r2SCAN, from the optical spectrum predicts that PtSn4-type IrSn4 has a conduction-electron plasma energy of 4.39 eV.
a calculation of masses (PBEsol's bands fitted to HSE06's, with spin-orbit coupling) gives tetragonal Sr3PbS4 (No. 139) (carriers: both) a minimum vertical separation between the two lowest conduction bands near the CBM (HSE06) of 1.25 eV, an average effective mass of holes with the HSE06 hybrid functional of 0.26 mₑ, a smallest principal hole effective mass (HSE06) of 0.17 mₑ, a HSE06 hole effective mass along the heaviest direction of 17.07 mₑ, a HSE06 hole DOS mass of 0.82 mₑ and an assured DOS mass m_d* for holes from HSE06 of 0.82 mₑ.
r2SCAN+rVV10 gives cubic CdSc2Se4 (No. 227) an average electron effective mass of 0.26 mₑ.
When ThOTe (P4/nmm) is measured, the density is 9.72 g/cm³ (PbFCl type, X-ray density, X-ray diffraction). DFT-PBEsol predicts that ThOTe (P4/nmm) has a crystallographic density D_x of 9.89 g/cm³ and a DOS at the Fermi level of 0.01 per eV per atom.